Simulation summary

Formula  Case  Theory  Remark  min. harmonic freq. in the band [cm^-1]  max. harmonic freq. in the band [cm^-1]
α-cristobalite SiO2(101) with 4.9 single silanols per nm²  band of the rock of CH3 bonded to C (mixed with the twist of CH2 bonded to C and Zn; 2 modes per cell) at the reacting site after the step Hf-O-H* + ZnEt2 → Hf-O-ZnEt* + C2H6 (earlier: HfCl4 binds at O-H and loses Cl as HCl, then H2O replaces the grafted group's Cl with OH, releasing HCl (three times)), 1.6 nm² cell  r2SCAN+rVV10  such values missed their lab check in r2SCAN+rVV10; the product may have lower forms  941  962
bare Mo(110) surface  band of the antisymmetric deformation of CH3 bonded to N (the higher in wavenumber of 2 such; 2 modes per cell) at the reacting site before the step NMe2* → MeN=CH2* + H* (earlier: NMe2 is adsorbed alone), A_cell = 1.1 nm²  r2SCAN+rVV10  such values missed their lab check in r2SCAN+rVV10  1466  1477
bare Ir(111) surface  band of the rock of CH3 bonded to N (mixed with the antisymmetric N-C stretch of CH3 bonded to N; the 3rd highest in wavenumber of 4 such; 5 modes per cell) at the reacting site after the step Hf(NMe2)4 → Hf(NMe2)3* + NMe2*, A_cell = 1.0 nm²  r2SCAN+rVV10  such values missed their lab check in r2SCAN+rVV10; the product may have lower forms  1129  1148
(NH₂ + H)/AlN(10-10) at full coverage (one NH₂ atop each surface Al, one H atop each surface N)  band of the wag of NH2 bonded to Al (the lower in wavenumber of 2 such; 2 modes per cell) at the reacting site before the step N-H* + N-Hf(NH2)3* → (N)2Hf(NH2)2* + NH3 (earlier: HfCl4 binds at N-H and loses Cl as HCl, then NH3 replaces the grafted group's Cl with NH2, releasing HCl (three times)), A_cell = 0.9 nm²  r2SCAN+rVV10  -  601  631
otherwise H-covered Si(110)  band of the bend of SiH bonded to Ge and two Si (2 modes per cell) at the reacting site before the step Br* + H* → HBr(g) (at two bonded surface atoms (Ge-Br and Ge-H)), 1.3 nm² cell  r2SCAN+rVV10  -  622  631